Q: What does HSE06-D3//r²SCAN+rVV10 give for RuCpEt(CO)2 adsorbed on β-Si3N4(0001) with 6.0 F and 6.0 NH per nm² (0.67 intact molecules per nm²) (remark: not checked against measurements)?
A: The adsorption energy (negative if bound) is -0.69 eV.

Task: estimate the RPBE-D3//r²SCAN+rVV10 result for W(CO)<sub>6</sub> on Si(111) terminated by one H atom per surface Si atom (0.87 intact molecules per nm²) (remark: not checked against measurements).
Answer: adsorption energy (negative if bound) -0.33 eV

Task: estimate the ωB97M-V//r²SCAN+rVV10 result for HNMe2 adsorbed on α-cristobalite SiO2(101) with 2.4 OSiMe3 and 2.4 OH per nm² (0.61 intact molecules per nm²) (remark: not checked against measurements; distant slab atoms move, so it may depend on the cell's size; one of several forms of this termination).
Answer: adsorption energy (negative if bound) -0.67 eV

Task: estimate the RPBE-D3//r²SCAN+rVV10 result for AlMe2Cl adsorbed on fluorinated wurtzite ZnO(0001), with 5.6 bridging F per nm² (0.92 intact molecules per nm²) (remark: not checked against measurements; the slab has an unscreened polarization field; counts from the monomer, though the vapour can be largely dimers; at best metastable, as a reacted form is lower in r2SCAN+rVV10; a bond of the surface opens).
Answer: adsorption energy (negative if bound) -2.21 eV

Q: What does RPBE//rev-vdW-DF2 give for CH<sub>3</sub>NC(CH<sub>3</sub>)NCH<sub>2</sub>_ad on the Al<sub>3</sub>Sc(111) facet terminated by both Al and Sc and already bearing N adatoms at an areal density of 12.1 nm⁻² (surface cell area 1.16 nm²) (remark: the same calculation in rev-vdW-DF2 missed its lab check on clean surfaces; the surface itself rearranges; the layer has a lower arrangement that the search missed; may include a further rebuilding of the surface)?
A: The adsorption energy (negative if bound) is -3.03 eV and the change in adsorption energy from the clean surface (positive if weaker) is -1.33 eV.

Task: estimate the HSE06-D3//r²SCAN+rVV10 result for N<sub>2</sub>O on m-HfO<sub>2</sub>(-111) bearing 2.3 singly coordinated OH, 2.3 bridging OH and 2.3 molecular H<sub>2</sub>O per nm² (0.76 intact molecules per nm²) (remark: not checked against measurements).
Answer: adsorption energy (negative if bound) -0.47 eV

Task: estimate the ωB97M-V//r²SCAN+rVV10 result for SiHCl<sub>3</sub> on fluorinated α-Al<sub>2</sub>O<sub>3</sub>(0001) with 15.3 bridging F/nm² (0.73 intact molecules per nm²) (remark: not checked against measurements).
Answer: adsorption energy (negative if bound) -0.35 eV

Task: estimate the r²SCAN+rVV10 result for atomic F adsorbed on bare TiN(111), ending in Ti (coverage 1.08 per nm²) (remark: this method missed its lab check; the slab's magnetism is unchecked; the slab's magnetism is probably much exaggerated).
Answer: adsorption energy (negative if bound) -6.45 eV and adsorption energy (against half a free F2 molecule) -5.59 eV

Q: What does rev-vdW-DF2 give for AlH3(N(CH3)3) adsorbed on Al-terminated RuAl(100) precovered with 22.3 Ru per nm² (1.07 nm² cell) (remark: this method missed its lab check on clean surfaces; a bond is so stretched that an adsorbate may be little more than its pieces; the program warned about an electronic state; a pose with a barely broken bond is lower; an adsorbed state may be short-lived; it may split as it lands; the layer is metastable)?
A: The adsorption energy (negative if bound) is -5.70 eV and the change in adsorption energy from the clean surface (positive if weaker) is -3.59 eV.

Task: estimate the ωB97M-V//r²SCAN+rVV10 result for SiCl4 adsorbed on Si0.5Ge0.5(100)-(2×1), with one Cl on each dimer atom (coverage 0.82 per nm², intact) (remark: not checked against measurements; one random arrangement of the alloy).
Answer: adsorption energy (negative if bound) -0.32 eV

Task: estimate the rev-vdW-DF2//r²SCAN+rVV10 result for Si(OEt)4 adsorbed on bare β-Ga2O3(010) (0.73 intact molecules per nm²) (remark: not checked against measurements; the surface is metastable, as it has a lower form; a bond of the surface opens).
Answer: adsorption energy (negative if bound) -3.06 eV

Task: estimate the HSE06-D3//r²SCAN+rVV10 result for Hf(NMe2)4 adsorbed on GaN(0001), with NH2 on three in four of the top Ga atoms and NH3 on the rest (0.95 intact molecules per nm²) (remark: not checked against measurements; the slab has an unscreened polarization field).
Answer: adsorption energy (negative if bound) -0.77 eV

Task: estimate the ωB97M-V//r²SCAN+rVV10 result for acetylacetone (enol) adsorbed on hydroxylated bixbyite In2O3(111), with 3.4 bridging OH per nm² (0.56 intact molecules per nm²) (remark: not checked against measurements; at best metastable, as a reacted form is lower in r2SCAN+rVV10; a bond of the surface opens).
Answer: adsorption energy (negative if bound) -1.45 eV

Q: What does vdW-DF2 give for PH<sub>3</sub> on p(2×2)-O/Ir(111), 0.25 ML O in fcc hollows (0.98 intact molecules per nm²) (remark: not checked against measurements; at best metastable, as a reacted form is lower in r2SCAN+rVV10)?
A: The adsorption energy (negative if bound) is -1.48 eV.

Q: What does RPBE//rev-vdW-DF2 give for C<sub>2</sub>H<sub>4</sub>_ads on copper (111) (remark: the same calculation in rev-vdW-DF2 missed its lab check)?
A: The adsorption energy (negative if bound) is 0.23 eV and the formation energy (against CH4(g) and H2(g)) is 2.65 eV.

Q: What does r²SCAN+rVV10//rev-vdW-DF2 give for HCHO/NiSi(111) with mixed Ni/Si termination (remark: the same calculation in rev-vdW-DF2 missed its lab check)?
A: The adsorption energy (negative if bound) is -2.52 eV and the formation energy (against CH4(g), H2O(g) and H2(g)) is 0.09 eV.

Q: What does RPBE give for OH adsorbed on bare C54-TiSi2(001) (coverage 0.64 per nm², intact) (remark: not checked against measurements; the thin slab distorts; the surface is metastable, as it has a lower form)?
A: The adsorption energy (negative if bound) is -4.01 eV.

Task: estimate the RPBE//rev-vdW-DF2 result for AlH<sub>3</sub>_ads on ruthenium (0001) (remark: the same calculation in rev-vdW-DF2 missed its lab check).
Answer: adsorption energy (negative if bound) -3.09 eV and formation energy (against Al(s) and H2(g)) -1.79 eV

Q: What does r²SCAN+rVV10 give for SiF4 adsorbed on Mo(110), with half a layer of O in threefold hollows (2×1) (coverage 0.89 per nm², intact) (remark: not checked against measurements; partly dissociated, with a bond stretched by over 18%; at best metastable, as a reacted form is lower in r2SCAN+rVV10)?
A: The adsorption energy (negative if bound) is -0.44 eV.

Q: What does optB88-vdW//rev-vdW-DF2 give for RhCl(PF3)2 adsorbed on Rh(111) precovered with 6.4 Cl per nm² (1.57 nm² cell) (remark: the same calculation in rev-vdW-DF2 missed its lab check on clean surfaces)?
A: The adsorption energy (negative if bound) is -2.14 eV.